Computed values

Zr12Tl3Sn (space group Im-3m) / r2SCAN / modulus of rigidity (G): 52 GPa / modulus of elasticity: 134 GPa